Computed values

We ran RPBE ΔSCF on r2SCAN+rVV10 geometries on an N atom (in C8H24N4Ta; bonded to 2 C and Ta, and to Mo of the surface; N-C 1.46 to 1.47 Å, N-Ta 2.15 Å, N-surface Mo 2.27 Å) of reacted Ta(NMe2)5 (split into C8H24N4Ta (on Mo) and C2H6N (on Mo)) on pristine molybdenum (110) substrate (θ = 0.89 nm⁻²) (remark: its lab check passed, but had no case like this; other products may be lower) and found that its core-level N 1s binding energy (from the Fermi level, calibrated to one measured line) is 398.97 eV.
When an N atom (in C6H18N3Sn; bonded to 2 C and Sn) of reacted Sn(NMe2)4 (split into C6H18N3Sn (on Ru) and C2H6N (on Ru)) on pristine ruthenium (0001) substrate (θ = 0.99 nm⁻²) is calculated with PBEsol ΔSCF on r2SCAN+rVV10 geometries (remark: its lab check passed, but had no case like this; other products may be lower; the hole is probably overscreened in this small cell; a charge-transfer final state, so the main line may lie higher), the core-level N 1s binding energy (from the Fermi level, calibrated to one measured line) is 398.14 eV.
When a surface N atom (bonded to 2 H and Si, and to C of the adsorbate; donating an H bond to N; 0.1 Å above the adsorbate-free surface's top heavy atom) beside intact adsorbed CH2 on β-Si3N4(0001) with 6.0 NH2 and 6.0 NH per nm² (coverage 0.67 per nm²) is calculated with PBEsol ΔSCF on r2SCAN+rVV10 geometries (remark: its lab check passed, but had no case like this; at best metastable, as a reacted form is lower), the core-level N 1s binding energy (from the vacuum level of the adsorbate-free surface, calibrated to one measured line) is 404.06 eV and the core-level N 1s binding-energy shift (relative to the substrate's own line) is 3.51 eV.
We ran HSE06 ΔSCF on r2SCAN+rVV10 geometries on an N atom (in C6H17HfN2O; bonded to 2 C and Hf; one of 2 alike) of the adsorbed product of the step O-Hf(NEtMe)3* + H2O → O-Hf(NEtMe)2(OH)* + HNEtMe (earlier: Hf(NEtMe)4 binds at O-H and loses NEtMe as HNEtMe) on hydroxylated α-Al$_2$O$_3$(0001) surface with 15.3 bridging OH groups per nm² (θ = 0.73 nm⁻²) (remark: its lab check passed, but had no case like this; the product may have lower forms) and found that its core-level N 1s binding energy (from the vacuum level of the adsorbate-free surface, calibrated to one measured line) is 401.42 eV.
When an N atom (bonded to 2 C and Sn, and to Ir of the surface; one of 2 alike) of intact adsorbed Sn(NMe2)4 on Ir(111), with a quarter layer of O in fcc hollows (2×2) (coverage 0.98 per nm²) is calculated with RPBE ΔSCF on r2SCAN+rVV10 geometries (remark: its lab check passed, but had no case like this; partly dissociated, with a bond stretched by over 18%), the core-level N 1s binding energy (from the Fermi level, calibrated to one measured line) is 397.65 eV.
We ran PBEsol ΔSCF on r2SCAN geometries on an N atom (bonded to 1 N at 1.35 Å and 3 Ti at 1.94 to 2.20 Å; bonded to the added N; in the electrode's outer plane) at interstitial N (1.0 Å outside the electrode's outer plane) in a stack of TiN(001)/a-Al$_2$O$_3$/TiN(001) MIM structure with 5.2 added oxygen atoms per nm² (remark: atoms' shifts narrowly missed their lab check; one small model of the interface; the stack has a lower, rebuilt form; includes a wider rearrangement of the stack; atoms move off their sites) and found that its core-level N 1s binding energy (from the Fermi level, calibrated to one measured line) is 398.15 eV, its core-level N 1s binding-energy shift (relative to the mean line inside the electrode without the defect) is 0.65 eV, its initial-state part of the N 1s shift (relative to the mean line inside the electrode without the defect) is 0.57 eV and its final-state (screening) part of the N 1s shift (relative to the mean line inside the electrode without the defect) is 0.08 eV.
We ran r2SCAN ΔSCF on r2SCAN+rVV10 geometries on an N atom (bonded to 2 C and Hf) of intact adsorbed Hf(NMe2)4 on uncovered (111) face of CoSi$_2$ with a terminal silicon–cobalt–silicon trilayer (θ = 0.91 nm⁻²) (remark: its lab check passed, but had no case like this; the hole is probably overscreened in this small cell) and found that its core-level N 1s binding energy (from the Fermi level, calibrated to one measured line) is 398.16 eV.
When an N atom (bonded to 3 Si at 1.72 to 1.73 Å; 1.0 Å into the amorphous SiO2 from the interface at the Si face (0001) of 4H-SiC) in a stack of SiO$_2$ (nitrided) on SiC (4H polytype, polar planes) is calculated with PBEsol ΔSCF on HSE06 geometries (remark: atoms' shifts narrowly missed their lab check; one small model of the interface), the core-level N 1s binding energy (from the valence band maximum of 4H-SiC, calibrated to one measured line) is 396.75 eV.
We ran r2SCAN ΔSCF on r2SCAN+rVV10 geometries on an N atom (bonded to H, N and C; donating an H bond to O) of intact adsorbed benzotriazole on ($\bar{1}$11)-oriented monoclinic HfO$_2$ after surface hydroxylation (2.3 × 10¹⁴ terminal and 2.3 × 10¹⁴ bridging OH groups/cm²) (θ = 0.76 nm⁻²) (remark: its lab check passed, but had no case like this) and found that its core-level N 1s binding energy (from the vacuum level of the adsorbate-free surface, calibrated to one measured line) is 405.88 eV.
When an N atom (bonded to 2 H and C, and to Cu of the surface) of intact adsorbed MeNH2 on pristine copper (111) substrate (θ = 1.14 nm⁻²) is calculated with RPBE ΔSCF on r2SCAN+rVV10 geometries (remark: its lab check passed, but had no case like this), the core-level N 1s binding energy (from the Fermi level, calibrated to one measured line) is 399.89 eV.
We ran PBEsol ΔSCF on r2SCAN+rVV10 geometries on an N atom (bonded to 2 C and Al, and to Al of the surface; one of 2 alike) of intact adsorbed Al(NMe2)3 on bare NiAl(110) surface (θ = 1.08 nm⁻²) (remark: its lab check passed, but had no case like this) and found that its core-level N 1s binding energy (from the Fermi level, calibrated to one measured line) is 398.66 eV.
When an N atom (bonded to 2 C and Hf; one of 3 alike) of gaseous (cyclopentadienyl)tris(dimethylamido)hafnium (HfCp(NMe2)3) (isolated-molecule calculation) is calculated with RPBE ΔSCF on r2SCAN+rVV10 geometries (remark: its lab check passed, but lacked some of these elements), the core-level N 1s binding energy (from the vacuum level, calibrated to one measured line) is 402.89 eV and the core-level N 1s binding-energy shift (relative to N bonded to 3 H in gaseous NH3) is -2.63 eV.
When an N atom (in C6H18N3Zr; bonded to 2 C and Zr) of reacted Zr(NMe2)4 (split into C6H18N3Zr (on O and Zr) and C2H6N (on Zr)) on clean ($\bar{1}$11)-oriented monoclinic ZrO$_2$ surface (θ = 0.75 nm⁻²) is calculated with r2SCAN ΔSCF on r2SCAN+rVV10 geometries (remark: its lab check passed, but had no case like this; other products may be lower), the core-level N 1s binding energy (from the vacuum level of the adsorbate-free surface, calibrated to one measured line) is 402.83 eV.
We ran PBEsol ΔSCF on r2SCAN+rVV10 geometries on an N atom (in a molecule with no bond to the surface; bonded to H, C and N; donating an H bond to O) of intact adsorbed 1,2,4-triazole on α-cristobalite SiO$_2$(101) with 4.9 Q³ silanols/nm² (θ = 0.61 nm⁻²) (remark: its lab check passed, but had no case like this) and found that its core-level N 1s binding energy (from the vacuum level of the adsorbate-free surface, calibrated to one measured line) is 407.59 eV.
We ran RPBE ΔSCF on r2SCAN+rVV10 geometries on an N atom (bonded to 2 C and Si, and to Si of the surface) of intact adsorbed SiH3(NiPr2) on pristine (010) facet of Pnma NiSi (smallest lattice constant b) (θ = 0.89 nm⁻²) (remark: its lab check passed, but had no case like this; the thin slab distorts; the surface is metastable, as it has a lower form) and found that its core-level N 1s binding energy (from the Fermi level, calibrated to one measured line) is 399.32 eV.
When an N atom (bonded to H and 2 C, and to Al of the surface; donating an H bond to N) of intact adsorbed HNMe2 on bare AlN(10-10) (coverage 1.08 per nm²) is calculated with HSE06 ΔSCF on r2SCAN+rVV10 geometries (remark: its lab check passed, but had no case like this), the core-level N 1s binding energy (from the vacuum level of the adsorbate-free surface, calibrated to one measured line) is 405.34 eV and the core-level N 1s binding-energy shift (relative to the substrate's own line) is 4.22 eV.
We ran PBEsol ΔSCF on r2SCAN+rVV10 geometries on an N atom (bonded to 2 C and Hf, and to Ti of the surface; N-C 1.46 to 1.47 Å, N-Hf 2.29 Å, N-surface Ti 2.28 Å; one of 2 alike) of intact adsorbed HfCp(NMe2)3 on bare TiN(100) surface (θ = 0.86 nm⁻²) (remark: its lab check passed, but had no case like this; the hole is probably overscreened in this small cell) and found that its core-level N 1s binding energy (from the Fermi level, calibrated to one measured line) is 399.19 eV and its core-level N 1s binding-energy shift (relative to the substrate's own line) is 1.76 eV.
When an N atom (bonded to 2 C and In, and to In of the surface) of intact adsorbed In(NMe2)3 on bare a-InGaZnO$_4$ (θ = 0.86 nm⁻²) is calculated with r2SCAN ΔSCF on r2SCAN+rVV10 geometries (remark: its lab check passed, but had no case like this; one small patch, and a learned potential made the glass), the core-level N 1s binding energy (from the vacuum level of the adsorbate-free surface, calibrated to one measured line) is 404.12 eV.
When an N atom (bonded to 2 C and Zr) of intact adsorbed ZrCp(NMe2)3 on clean (100) surface of silicon with p(2×2) ordering of buckled dimers (θ = 0.85 nm⁻²) is calculated with PBEsol ΔSCF on r2SCAN+rVV10 geometries (remark: its lab check passed, but had no case like this; partly dissociated, with a bond stretched by over 18%), the core-level N 1s binding energy (from the vacuum level of the adsorbate-free surface, calibrated to one measured line) is 403.32 eV.
When an N atom (in C6H17N3Si; bonded to 2 C and Si, and to W of the surface; N-C 1.47 to 1.48 Å, N-Si 1.85 Å, N-surface W 2.31 Å) of reacted SiH(NMe2)3 (split into C6H18N3Si (on W) and H (on W)) on pristine tungsten (110) substrate (θ = 0.88 nm⁻²) is calculated with PBEsol ΔSCF on r2SCAN+rVV10 geometries (remark: its lab check passed, but had no case like this; other products may be lower), the core-level N 1s binding energy (from the Fermi level, calibrated to one measured line) is 399.26 eV.
When an N atom (in C8H24N4Ta; bonded to 2 C and Ta, and to Ru of the surface; one of 2 alike) of reacted Ta(NMe2)5 (split into C8H24N4Ta (on Al and Ru), C2H5N (on Al and Ru) and H (on Ru)) on bare RuAl(110) (coverage 1.00 per nm²) is calculated with RPBE ΔSCF on r2SCAN+rVV10 geometries (remark: its lab check passed, but had no case like this; other products may be lower), the core-level N 1s binding energy (from the Fermi level, calibrated to one measured line) is 398.54 eV.
When an N atom (bonded to 5 Ti at 2.01 to 2.24 Å; in the electrode's outer plane) in a stack of TiN(001)/m-ZrO$_2$(010)/TiN(001) stack with 5.5 extra O atoms per nm² is calculated with PBEsol ΔSCF on r2SCAN geometries (remark: atoms' shifts narrowly missed their lab check; one small model of the interface), the core-level N 1s binding energy (from the Fermi level, calibrated to one measured line) is 396.67 eV, the core-level N 1s binding-energy shift (relative to the mean line inside the electrode) is -0.73 eV, the initial-state part of the N 1s shift (relative to the mean line inside the electrode) is -0.70 eV and the final-state (screening) part of the N 1s shift (relative to the mean line inside the electrode) is -0.03 eV.
When an N atom (bonded to 6 Ti at 1.97 to 2.46 Å; 2.1 Å from the defect's centre; 4.0 Å into the electrode from the electrode's outer plane) at interstitial O (3.2 Å into the electrode from the electrode's outer plane) in a stack of a-HfO$_2$ between two TiN(001) contacts is calculated with PBEsol ΔSCF on r2SCAN geometries (remark: atoms' shifts narrowly missed their lab check; one small model of the interface; the stack has a lower, rebuilt form), the core-level N 1s binding energy (from the Fermi level, calibrated to one measured line) is 396.66 eV, the core-level N 1s binding-energy shift (relative to the mean line inside the electrode without the defect) is -0.70 eV, the initial-state part of the N 1s shift (relative to the mean line inside the electrode without the defect) is -0.44 eV and the final-state (screening) part of the N 1s shift (relative to the mean line inside the electrode without the defect) is -0.26 eV.
When bare θ-TaN(0001), ending in Ta is calculated with RPBE ΔSCF on r2SCAN+rVV10 geometries (remark: its lab check passed, but had no case like this), the core-level N 1s binding energy (interior line, in the bulk, from the Fermi level, calibrated to one measured line) is 398.02 eV.